DFT results

gas-phase reaction of Ru(C6H6) with SiH4 giving the oxidative-addition product RuH(C6H6)(SiH3) by ωB97X-D3(BJ) (ωB97X-V for some structures) -> Δ_rS(298 K, 1 bar) -134.5 J/(mol K), zero-point energy correction to the reaction enthalpy 9.2 kJ/mol
the reaction Mo((CH3)3CN)2* → Mo(CH3C(CH2)(CH3)N)((CH3)3CN)* + H* on Si-terminated hexagonal MoSi2(10-11) by harmonic transition-state theory on rev-vdW-DF2 (remark: this method missed its lab check on barriers) -> log₁₀ of the forward rate constant k_f (s⁻¹) at 200 °C 0.3, log₁₀ of the forward rate constant k_f (s⁻¹) at 300 °C 2.5, log₁₀ of the forward rate constant k_f (s⁻¹) at 400 °C 4.1, base-10 logarithm of the per-site reverse rate constant in s⁻¹ at 300 °C and unit coverages -0.6
the reaction Ti(N(CH3)2)2* + H* → Ti(N(CH3)2)* + HN(CH3)2* on Si-terminated C54-TiSi2(111) by optB88-vdW//rev-vdW-DF2 (remark: the same calculation in rev-vdW-DF2 missed its lab check; the saddle is only one stage's, and another may be higher; DFT didn't follow the whole path) -> E_TS − E_IS, with the reactants adsorbed separately as the initial state 1.09 eV
SiH3⁻ + B(SiH3) fragmentation channel in DEA to gaseous B(SiH3)2 by B2GP-PLYP-D3(BJ)//ωB97X-D3(BJ) (remark: not checked against measurements; a structure keeps a stray imaginary mode) -> thermochemical onset at 0 K 2.13 eV
trimethyl(pyrrolidino)silane adsorbed on bare monoclinic WO3(001), coverage 0.92 per nm², reacted: its Si on 1 O, rearranged, and in the adsorbate 1 Si-C bond opened and 1 C-N bond formed by RPBE-D3//r2SCAN+rVV10 (remark: not checked against measurements; electrons probably enter the slab's conduction band, so it's sensitive to the cell and method; other products may be lower) -> reactive chemisorption energy, gas-phase reference (negative = exothermic) -2.03 eV
clean Cu(111), reaction HfI4 → HfI3* + I* at a full inhibitor layer of acetic acid (bound by AcOH → C2H3O2* + ½ H2; 6.7 per nm²), less one molecule per cell,, 1.48 nm² cell, gas at 10 Pa by transition-state theory on rev-vdW-DF2//r2SCAN+rVV10 (remark: not checked against measurements; from a constrained structure, not a true saddle; the inhibitors move aside, over an unknown barrier; the top may be a constrained point on the way into the layer; with estimated vibrations) -> Arrhenius activation energy of the reaction from the adsorbed state at 250 °C 0.85 eV, log10 of the forward rate constant from the adsorbed state (s⁻¹) at 250 °C 5.9, lg(k_rev/s⁻¹), T = 250 °C -11.4, log10 of the probability of reaction per gas-surface collision at 250 °C -7.4
InGaZnO4 in a low-density amorphous state at 5.24 g/cm³, O atom (bonded to 2 Ga and 1 Zn; 2.71 Å from the defect) at an O vacancy holding two H (charge 0; as two H on metals; the missing O was bonded to 2 Ga and 1 Zn; nearest metals Ga at 1.7 Å, Ga at 1.9 Å, Zn at 3.4 Å, In at 3.9 Å and Ga at 4.1 Å) by LAK on r2SCAN geometries (remark: such values missed their lab check; a learned potential made the glass) -> ¹⁷O C_Q 4.63 MHz
gaseous InBrI⁺, singlet, cation of: bromoiodoindium by ωB97X-D3(BJ) -> harmonic wave number ν̃ of vibration 1 of 4 in order of increasing energy 63 cm^-1, harmonic wave number ν̃ of vibration 2 of 4 in order of increasing energy 64 cm^-1, harmonic wave number ν̃ of vibration 3 of 4 in order of increasing energy 211 cm^-1, harmonic wave number ν̃ of vibration 4 of 4 in order of increasing energy 366 cm^-1